r2SCAN+rVV10 gives lithium dysprosium thulium telluride (Li4Dy3TmTe8) in R-3m, rhombohedral a hole mass (in the ab plane) of 0.81 m_e and a hole mass (along c) of 0.37 m_e. r2SCAN+U predicts that strontium uranium plutonium oxide (Sr2UPuO6) in P2_1/c, monoclinic has a hole mass (at 2° from c) of 14 m_e and a hole mass (along b) of 41 m_e. r2SCAN+rVV10 gives C23H38N2O in C2, monoclinic a hole mass (at 7° from the normal to the ab plane) of 13 m_e and a hole mass (along b) of 36 m_e. r2SCAN+rVV10 predicts that Cs2AcBiS4 in P2/m has a hole mass (along a) of 0.41 m_e, a hole mass (normal to the ab plane) of 2.0 m_e and a hole mass (along b) of 2.4 m_e. r2SCAN meta-GGA gives Sb6O13 in P2_1/m, monoclinic a hole mass (along b) of 2.4 m_e and a hole mass (along a) of 7.4 m_e. r2SCAN meta-GGA gives MgNbO3F in C2/m, monoclinic a hole mass (at 2° from a) of 6.8 m_e, a hole mass (along b) of 33 m_e and a hole mass (at 2° from the normal to the ab plane) of 45 m_e. r2SCAN+rVV10 gives C4H4F3LiO6S in P2_1/c, monoclinic a hole mass (at 19° from [10−1]) of 4.6 m_e, a hole mass (at 35° from the normal to the bc plane) of 7.2 m_e and a hole mass (along b) of 8.8 m_e. r2SCAN+rVV10 predicts that Cs2Rb2HgSb2 in R-3m has a hole mass (in the ab plane) of 1.7 m_e and a hole mass (along c) of 1.2 m_e.